Simulation summary

formula & space group & system & theory & remark & result & experiment \\
\hline
Ti$_{2}$SnSrO$_{6}$ & P4mm & - & GGA-PBEsol & - & calculated density 5.464 g/cm³; mean distance to the closest neighbouring atom 2.013 angstrom; lattice parameter a 3.873 angstrom; lattice parameter c 8.064 angstrom; Sn-site bond length averaged over the 12 nearest neighbours 2.799 angstrom & - \\
cubic perovskite ZrSrO$_{3}$ & - & pressurized to 7.5 GPa & GGA-PBE & - & lattice parameter a 4.113 angstrom; calculated density 5.412 g/cm³; mean distance to the closest neighbouring atom 2.227 angstrom & ZrSrO3 (cubic perovskite, Pm-3m) at ambient pressure: a = 4.154 Å; ZrSrO3 (cubic, Pm-3m) at ambient pressure: density = 5.48 g/cm³ (theoretical (X-ray) density) \\
TiAg$_{4}$S$_{4}$ & I$\bar{4}$2m & - & optB88-vdW & doubtful & m$_{e}$* 1.31 m_0 & - \\
kesterite-type SnHgCu$_{2}$Se$_{4}$ & - & biaxially strained by +2% in the (001) plane & GGA-PBE & - & E$_{strain}$ 3.217 meV/atom; average in-plane normal stress (+ tensile, − compressive) 1.034 GPa & - \\
Al$_{6}$Fe$_{6}$Ho & Immm & - & GGA-PBE & - & lattice parameter a 4.983 angstrom; cell length b 8.492 angstrom; lattice parameter c 8.621 angstrom & - \\
AuCu3-type Bi$_{3}$La & - & - & PET-OMat-S (machine-learned potential) & - & average volume per atom 31.7 Å3/atom & - \\
Ho$_{2}$EuS$_{4}$ & Pnma & - & PBE+U & - & ΔH$_{f}$ -2.41 eV/atom & - \\
Co$_{2}$LaCeSi$_{2}$ & P4mm & - & r²SCAN & - & total magnetic moment per atom 0.26 Bohr magnetons per atom & - \\
TiSi$_{3}$O$_{8}$ & P$\bar{4}$m2 & - & rSCAN & - & theoretical direct gap E$_{g}$,dir 4.732 eV & - \\
Ti$_{3}$ZrO$_{8}$ & Cm & biaxially strained by -3% in the (100) plane & revPBE & doubtful & directional harmonic mean hole mass ⟨1/m$_{h}$*⟩⁻¹ 3.930 m_0 & - \\
BiSb$_{3}$Te$_{6}$ & R3m & under uniaxial strain of -1.2% in the [1$\bar{1}$00] direction & PET-MAD-S 1.6+D3(BJ) (machine-learned potential) & - & average volume per atom 33.2 Å3/atom & - \\
BaS$_{3}$ & P$\bar{4}$2$_{1}$m & - & GGA-PBEsol & - & static ε$_{r}$ 12.7 & - \\